Simulation summary

With vdW-DF-cx, we obtain for titanium vanadium carbide (TiVC) (I41md) a density of states within about 0.4 eV of the Fermi energy of 0.710 states/eV per atom.
With r²SCAN+D3(BJ), we obtain for a neutral tin antisite on the sulfur site (SnS) in palladium tin sulfide (Pd3Sn2S2) (I213) (28-atom supercell) a density of states within about 0.4 eV of the Fermi energy of 0.338 states/eV per atom.
With GGA-PBEsol, we obtain for MgNi6Ga8 intermetallic (R-3) a density of states within about 0.4 eV of the Fermi energy of 0.334 states/eV per atom, a modulus of rigidity (Hill average) of 67.81 GPa, a Hill Young's modulus EH of 173.8 GPa, a C11 of 212.4 GPa, a C12 of 89.09 GPa and a C13 of 74.26 GPa.
With HISS, we obtain for NiGa5 intermetallic (I4/mcm) (remark: doubtful) a density of states within about 0.4 eV of the Fermi energy of 0.188 states/eV per atom.
Calculations on zirconium-site lithium (LiZr) (3-fold site) in hexagonal zirconium monoxide (substituted fraction x = 1/18) with r²SCAN yield a density of states within about 0.4 eV of the Fermi energy of 0.237 states/eV per atom.
With r²SCAN+SOC, we obtain for hafnium-site tantalum (TaHf) (14-fold site) in hafnium cobalt phosphide (Hf6CoP2) (P31m) (substituted fraction x = 1/18) a density of states within about 0.4 eV of the Fermi energy of 0.626 states/eV per atom.
Calculations on Ti3W5 intermetallic (C2/m) with r²SCAN+SOC yield a density of states within about 0.4 eV of the Fermi energy of 0.920 states/eV per atom.
With r²SCAN+D3(BJ), we obtain for a neutral vacancy on the selenium sublattice (VSe) (next to 1 Hf and 2 Ta) in Hf3S2Se6Ta (P2/m) (36-atom supercell) a density of states within about 0.4 eV of the Fermi energy of 0.241 states/eV per atom.
Calculations on neutral nitrogen in an interstitial position (N_i) in BaAgZn2 intermetallic (R-3m) (32-atom supercell) with BEEF-vdW yield a density of states within about 0.4 eV of the Fermi energy of 0.576 states/eV per atom.
With GGA-PBEsol, we obtain for neutral hydrogen in an interstitial position (H_i) in yttrium rhodium phosphide (Y2Rh5P2) (P4/mmm) (36-atom supercell) a density of states within about 0.4 eV of the Fermi energy of 0.443 states/eV per atom.
With GGA-PBEsol, we obtain for calcium-site scandium (ScCa) in strontium calcium silicide (SrCaSi4) (P-3m1) (substituted fraction x = 1/4) a density of states within about 0.4 eV of the Fermi energy of 0.263 states/eV per atom.
With HSE, we obtain for barium on a lattice site (BaNb) in niobium metal (Nb) (Im-3m) (Ba doping level: 6.25%) a density of states within about 0.4 eV of the Fermi energy of 1.049 states/eV per atom.